Calculated properties

formula  space group  system  theory  remark  result
RuMoN$_2$  P6$_3$/mmc  -  PET-OMat-S (machine-learned potential)  -  bulk modulus 285 GPa
Fe$_3$PdCo$_3$  R3  -  GGA-PBE  -  density of states within about 0.2 eV of the Fermi level 0.829 states/eV per atom; spin polarisation near the Fermi level -59.24 %; largest spin moment on one atom 2.649 μB
CuCoNb  Imma  -  PET-OMat-S (machine-learned potential)  -  lowest optical phonon at the zone centre (negative if imaginary) -32.28 cm⁻¹
Al$_2$LaN$_3$  P$\bar{3}$m1  -  PET-OMAD-S (machine-learned potential)  -  shear modulus (Hill average) 60.92 GPa; Young's modulus (Hill average) 163.9 GPa; elastic constant C11 222.5 GPa; elastic constant C12 138.4 GPa; elastic constant C13 124.7 GPa; elastic constant C33 414.2 GPa
AlB$_7$P$_8$  Fmm2  -  MACE-MPA-0+D3(BJ) (machine-learned potential)  -  volume 16 Å³ per atom
HfCuN$_2$  P3m1  -  GGA-PBE  -  formation energy -0.6 eV per atom
YTe$_2$I$_2$  -  isolated sheet  HSE06@PBE  -  ionization energy 6.0 eV
SnGeSi$_2$O$_8$  Pm  at 7.5 gigapascals  PBE+D3(BJ)  -  hole mass (harmonic mean over directions) 1.513 m_e
InSbSe$_2$Te  R3m  -  LDA  doubtful: the gap is so narrow that the bands may be inverted  electron effective mass 0.19 electron masses
GeSb2Te4  -  sheet  GGA-PBEsol  -  formation energy -0.1 eV per atom
AlScLa$_2$O$_6$  P4/mmm  -  r²SCAN  -  volume 12 Å³ per atom
PdPtFe$_2$  Cmmm  -  GGA-PBEsol  -  density of states within about 0.2 eV of the Fermi level 0.646 states/eV per atom; mean Fermi velocity 4.359 10⁵ m/s; spin polarisation near the Fermi level -44.57 %; largest spin moment on one atom 2.859 μB; Drude plasma energy (mean over directions) 6.100 eV; resistivity times mean free path, ρλ (mean over directions) 8.192 10⁻¹⁶ Ω m²